{"compound": "NbZrCN", "space_group": "P4/mmm", "system": "(110) surface, 4.5 Å film", "method": "PBE", "electronic DOS in a window of about ±0.2 eV centered on the Fermi energy [states/eV per atom]": 0.430}
{"compound": "4H-elemental silver", "method": "LDA (VWN)", "electronic DOS in a window of about ±0.2 eV centered on the Fermi energy [states/eV per atom]": 0.270, "Fermi-surface average of v_F [10⁵ m/s]": 13.66}
{"compound": "niobium monocarbide", "system": "(001)-oriented film, about 11 Å thick", "method": "PBEsol", "electronic DOS in a window of about ±0.2 eV centered on the Fermi energy [states/eV per atom]": 0.374}
{"compound": "Mo2Ta2HfC5(110) slab", "space_group": "C2/m", "system": "11.9 Å film", "method": "r²SCAN+D3(BJ)", "electronic DOS in a window of about ±0.2 eV centered on the Fermi energy [states/eV per atom]": 0.330}
{"compound": "TiNiSi2", "system": "(100) film, about 8 Å thick (on the ordered crystal's own axes)", "method": "LDA", "electronic DOS in a window of about ±0.2 eV centered on the Fermi energy [states/eV per atom]": 0.457}
{"compound": "CuAuSb2(10-10) slab", "space_group": "P-3m1", "system": "14.9 Å film", "method": "PBEsol", "electronic DOS in a window of about ±0.2 eV centered on the Fermi energy [states/eV per atom]": 0.350}
{"compound": "NiO", "space_group": "Fm-3m", "system": "(110) surface, 8.6 Å film", "method": "optB86b-vdW", "remark": "doubtful", "electronic DOS in a window of about ±0.2 eV centered on the Fermi energy [states/eV per atom]": 0.772}
{"compound": "WTa2CN2(010) slab", "space_group": "Amm2", "system": "13.8 Å film", "method": "PBEsol", "electronic DOS in a window of about ±0.2 eV centered on the Fermi energy [states/eV per atom]": 0.450}